First-principles data

1. LiTcO4·3H2O (space group P6_3mc): r²SCAN+rVV10 Bader volume averaged over Li sites 3.0 Å^3, Bader volume averaged over Tc sites 11.1 Å^3, Bader volume averaged over O sites 16.3 Å^3, Bader volume averaged over H sites 1.9 Å^3
2. YVSe4 (space group P-1): r²SCAN+rVV10 shortest V–Se distance 2.23 Å, shortest Y–Se distance 2.85 Å
3. Ti3CoNi2 (space group P4/mmm): r2SCAN imaginary part of the dielectric constant due to interband transitions at 3 eV 23, imaginary part of the dielectric constant due to interband transitions at 5 eV 12
4. Sr3Pd6Ga2 (space group Im-3m): r2SCAN unsigned quadrupole coupling constant (QCC) of Pd 166 MHz, position of the highest-frequency peak in the palladium NQR spectrum 48.9 MHz, Ga-site Vzz 10.4 ×10²¹ V/m², Ga quadrupolar asymmetry parameter ηQ 0.00, unsigned quadrupole coupling constant (QCC) of Ga 43.0 MHz, position of the highest-frequency peak in the gallium NQR spectrum 21.5 MHz